Simulation summary

amorphous indium zinc oxide with an atomic In:Zn ratio of 5:1, In atom (bonded to 5 O; 2.86 Å from the defect) at an O vacancy (charge +2; the missing O was bonded to 2 In and 1 Zn; nearest metals Zn at 2.3 Å, In at 2.5 Å, In at 2.9 Å, Zn at 3.2 Å and In at 3.2 Å) by HSE06 on r2SCAN geometries (remark: such values missed their lab check, which had only other elements; a learned potential made the glass) -> ¹¹⁵In quadrupolar coupling constant C_Q 363 MHz
amorphous In-Ga oxide (In:Ga = 2:1), In atom (bonded to 6 O; 3.73 Å from the defect) at an O vacancy (charge +2; the missing O was bonded to 3 In; nearest metals In at 1.8 Å, In at 2.1 Å, In at 2.5 Å, In at 3.3 Å and Ga at 3.3 Å) by HSE06 on r2SCAN geometries (remark: such values missed their lab check, which had only other elements; a learned potential made the glass; includes a lasting rearrangement of the glass) -> ¹¹⁵In quadrupolar coupling constant C_Q -235 MHz
a-In2O3, In atom (bonded to 5 O at 2.05 to 2.32 Å), defect-free, quenched sample 6 by LAK on r2SCAN geometries (remark: such values missed their lab check, which had only other elements; a learned potential made the glass) -> ¹¹⁵In quadrupolar coupling constant C_Q -188 MHz
amorphous indium zinc oxide with an atomic In:Zn ratio of 1:5, In atom (bonded to 4 O; 3.93 Å from the defect) at an O vacancy (charge +2; the missing O was bonded to 2 In and 2 Zn; nearest metals In at 2.4 Å, In at 2.5 Å, Zn at 2.6 Å, Zn at 2.6 Å and Zn at 3.4 Å) by HSE06 on r2SCAN geometries (remark: such values missed their lab check, which had only other elements; a learned potential made the glass) -> ¹¹⁵In quadrupolar coupling constant C_Q -238 MHz
amorphous indium gallium oxide with an atomic In:Ga ratio of 1:5, In atom (bonded to 5 O at 2.04 to 2.28 Å), defect-free, quenched sample 3 by LAK on r2SCAN geometries (remark: such values missed their lab check, which had only other elements; a learned potential made the glass; the sign means little, as η is near 1) -> ¹¹⁵In quadrupolar coupling constant C_Q -268 MHz
amorphous In-Ga-Zn oxide (In:Ga:Zn = 2:1:3), In atom (bonded to 6 O; 2.41 Å from the defect) at an O vacancy (charge +2; the missing O was bonded to 3 In and 1 Zn; nearest metals In at 2.1 Å, In at 2.4 Å, In at 2.7 Å, Zn at 2.8 Å and Zn at 3.4 Å) by LAK on r2SCAN geometries (remark: such values missed their lab check, which had only other elements; a learned potential made the glass; includes a lasting rearrangement of the glass) -> ¹¹⁵In quadrupolar coupling constant C_Q -165 MHz
amorphous In-Zn oxide (In:Zn = 2:1), In atom (with a share of the trapped electrons; neighbours O at 2.12, 2.15, 2.28 and 2.56 Å; nearest metal In at 2.97 Å; 4.5 Å from the defect) at interstitial H (charge -1; as a hydroxyl; nearest metals Zn at 2.5 Å, Zn at 2.6 Å, In at 2.7 Å, In at 2.8 Å and In at 2.9 Å) by LAK on r2SCAN geometries (remark: such values missed their lab check, which had only other elements; a learned potential made the glass; metals trap two of the electrons, and in HSE06 such forms are almost never as stable as charge +1; includes a lasting rearrangement of the glass) -> ¹¹⁵In quadrupolar coupling constant C_Q 200 MHz, quadrupolar asymmetry parameter ηQ 0.32
amorphous indium gallium zinc oxide with an atomic ratio of In:Ga:Zn = 3:2:1, In atom (bonded to 6 O; 2.62 Å from the defect) at interstitial H (charge -1; as H on metal; nearest metals In at 1.8 Å, Ga at 1.9 Å, Ga at 2.3 Å, In at 2.6 Å and Ga at 3.7 Å) by r2SCAN (remark: such values missed their lab check, which had only other elements; a learned potential made the glass; usually not the lowest form at this charge; includes a lasting rearrangement of the glass) -> ¹¹⁵In quadrupolar coupling constant C_Q -78 MHz, quadrupolar asymmetry parameter ηQ 0.36
amorphous indium zinc oxide with an atomic In:Zn ratio of 1:3, In atom (bonded to 6 O; to 4 O without the defect; 2.60 Å from the defect) at interstitial H (charge +1; as a hydroxyl; nearest metals Zn at 2.4 Å, Zn at 2.5 Å, In at 2.6 Å, In at 2.9 Å and Zn at 2.9 Å) by LAK on r2SCAN geometries (remark: such values missed their lab check, which had only other elements; a learned potential made the glass; includes a lasting rearrangement of the glass) -> ¹¹⁵In quadrupolar coupling constant C_Q -218 MHz
amorphous indium zinc oxide with an atomic In:Zn ratio of 1:2, In atom (with a share of the trapped electrons; neighbours O at 2.10, 2.15 and 2.34 Å; nearest metal In at 2.91 Å; 3.73 Å from the defect) at interstitial H (charge -1; as a hydroxyl; nearest metals Zn at 2.4 Å, In at 2.5 Å, Zn at 2.6 Å, In at 2.7 Å and Zn at 2.7 Å) by r2SCAN (remark: such values missed their lab check, which had only other elements; a learned potential made the glass; it may ionize in a larger cell; metals trap two of the electrons, and in HSE06 such forms are almost never as stable as charge +1) -> ¹¹⁵In quadrupolar coupling constant C_Q 310 MHz, quadrupolar asymmetry parameter ηQ 0.48
amorphous indium gallium zinc oxide with an atomic ratio of In:Ga:Zn = 3:1:2, In atom (bonded to 5 O and 1 H; to 5 O without the defect; 1.91 Å from the defect) at interstitial H (charge -1; as H on metal; nearest metals Zn at 1.7 Å, In at 1.9 Å, In at 2.2 Å, In at 2.8 Å and In at 3.2 Å) by r2SCAN (remark: such values missed their lab check, which had only other elements; a learned potential made the glass; usually not the lowest form at this charge) -> ¹¹⁵In quadrupolar coupling constant C_Q -296 MHz, quadrupolar asymmetry parameter ηQ 0.46
amorphous indium gallium oxide with an atomic In:Ga ratio of 1:2, In atom (bonded to 6 O; 3.92 Å from the defect) at interstitial H (charge +1; as a hydroxyl; nearest metals In at 2.5 Å, In at 2.5 Å, In at 2.7 Å, Ga at 2.7 Å and Ga at 2.7 Å) by LAK on r2SCAN geometries (remark: such values missed their lab check, which had only other elements; a learned potential made the glass) -> ¹¹⁵In quadrupolar coupling constant C_Q 322 MHz
amorphous indium gallium oxide with an atomic In:Ga ratio of 3:1, In atom (bonded to 5 O; 2.68 Å from the defect) at interstitial H (charge +1; as a hydroxyl; nearest metals In at 2.7 Å, In at 2.7 Å, In at 2.8 Å, In at 2.9 Å and In at 3.0 Å) by r2SCAN (remark: such values missed their lab check, which had only other elements; a learned potential made the glass; includes a lasting rearrangement of the glass) -> ¹¹⁵In quadrupolar coupling constant C_Q 182 MHz, quadrupolar asymmetry parameter ηQ 0.52
amorphous indium gallium zinc oxide with an atomic ratio of In:Ga:Zn = 5:1:6, In atom (with a share of the trapped electrons; neighbours O at 2.25, 2.26, 2.34, 2.34 and 2.43 Å; nearest metal Zn at 2.97 Å; 2.41 Å from the defect) at interstitial H (charge -1; as a hydroxyl; nearest metals Zn at 2.4 Å, In at 2.4 Å, Zn at 2.4 Å, In at 2.5 Å and Zn at 2.9 Å) by r2SCAN (remark: such values missed their lab check, which had only other elements; a learned potential made the glass; the structure isn't a minimum in HSE06; it may ionize in a larger cell; metals trap two of the electrons, and in HSE06 such forms are almost never as stable as charge +1) -> ¹¹⁵In quadrupolar coupling constant C_Q -160 MHz, quadrupolar asymmetry parameter ηQ 0.26
amorphous In-Ga oxide (In:Ga = 1:1), In atom (bonded to 5 O at 2.09 to 2.18 Å), defect-free, quenched sample 6 by r2SCAN with semicore states (remark: such values missed their lab check, which had only other elements; a learned potential made the glass) -> ¹¹⁵In quadrupolar coupling constant C_Q -134 MHz
amorphous indium gallium zinc oxide with an atomic ratio of In:Ga:Zn = 4:1:1, In atom (bonded to 6 O; 3.83 Å from the defect) at an O vacancy holding one H (charge +1; as H on metal; the missing O was bonded to 2 In, 1 Ga and 1 Zn; nearest metals Ga at 1.9 Å, In at 2.3 Å, Zn at 2.5 Å, In at 2.7 Å and In at 3.9 Å) by HSE06 on r2SCAN geometries (remark: such values missed their lab check, which had only other elements; a learned potential made the glass) -> ¹¹⁵In quadrupolar coupling constant C_Q 188 MHz
amorphous In-Ga-Zn oxide (In:Ga:Zn = 1:1:2), In atom (bonded to 6 O at 2.11 to 2.30 Å), defect-free, quenched sample 7 by r2SCAN with semicore states (remark: such values missed their lab check, which had only other elements; a learned potential made the glass; the sign means little, as η is near 1) -> ¹¹⁵In quadrupolar coupling constant C_Q -110 MHz
amorphous indium gallium zinc oxide with an atomic ratio of In:Ga:Zn = 2:3:1, In atom (bonded to 6 O; 3.87 Å from the defect) at interstitial H (charge -1; as H on metal; nearest metals Ga at 1.6 Å, In at 2.0 Å, Zn at 3.0 Å, Ga at 3.1 Å and In at 3.5 Å) by LAK on r2SCAN geometries (remark: such values missed their lab check, which had only other elements; a learned potential made the glass; usually not the lowest form at this charge; includes a lasting rearrangement of the glass; the sign means little, as η is near 1) -> ¹¹⁵In quadrupolar coupling constant C_Q -128 MHz
amorphous indium zinc oxide with an atomic In:Zn ratio of 1:1, In atom (neighbours O at 2.09, 2.10, 2.15, 2.15 and 2.20 Å; nearest metal Zn at 2.99 Å; 2.35 Å from the defect) at an O vacancy (charge +2; the missing O was bonded to 4 In; nearest metals In at 2.2 Å, In at 2.3 Å, In at 2.4 Å, In at 2.8 Å and Zn at 3.2 Å) by HSE06 on r2SCAN geometries (remark: such values missed their lab check, which had only other elements; a learned potential made the glass) -> ¹¹⁵In quadrupolar coupling constant C_Q 356 MHz, quadrupolar asymmetry parameter ηQ 0.01
amorphous indium gallium zinc oxide with an atomic ratio of In:Ga:Zn = 10:1:1, In atom (bonded to 6 O at 2.06 to 2.46 Å), defect-free, quenched sample 7 by r2SCAN with semicore states (remark: such values missed their lab check, which had only other elements; a learned potential made the glass) -> ¹¹⁵In quadrupolar coupling constant C_Q -303 MHz
a-InGaZnO4, In atom (bonded to 5 O; 3.83 Å from the defect) at an O vacancy holding two H (charge 0; as one H on metal and a hydroxyl; the missing O was bonded to 3 In; nearest metals In at 2.0 Å, In at 2.2 Å, In at 2.3 Å, Zn at 3.0 Å and In at 3.2 Å) by HSE06 on r2SCAN geometries (remark: such values missed their lab check, which had only other elements; a learned potential made the glass; includes a lasting rearrangement of the glass) -> ¹¹⁵In quadrupolar coupling constant C_Q 357 MHz